1. NaAlSe2 [I-42d]: r2SCAN meta-GGA bulk modulus B 33 GPa
2. CsBiS2 [P63/mmc]: r2SCAN+rVV10 calculated density 5.61 g/cm^3, energy above the convex hull of competing phases -30 meV atom⁻¹, cohesion energy 3.31 eV per atom
3. orthorhombic Al1 Cu2 Li1 P2 [#72]: vdW-DF3-opt2 calculated density 3.49 g/cm^3
4. LiMgRhCl6 [R3], element: Li: r2SCAN meta-GGA average lithium binding energy Eb 4.48 eV per atom, average voltage for full Li extraction 4.48 V, volume change upon lithium uptake relative to the lithium-free structure 4.8 %, energy above the convex hull of competing phases for the host emptied of all lithium 47 meV atom⁻¹, average voltage for complete lithium deintercalation 4.48 V
5. tetragonal Co1 Os1 V1 Zn1 [#129]: r2SCAN meta-GGA shear modulus μ 116 GPa, Young's modulus (Y) 296 GPa
6. monoclinic Co1 H2 O2 [#12]: r2SCAN+U net magnetization 0.0 μB/atom
7. PtSeS [Pnma]: r2SCAN+rVV10 calculated density 8.03 g/cm^3, energy above the convex hull of competing phases 16 meV atom⁻¹, cohesion energy 4.39 eV per atom
8. hexagonal Hg1 Mg2 Tl1 [#194]: r2SCAN meta-GGA net magnetization 0.0 μB/atom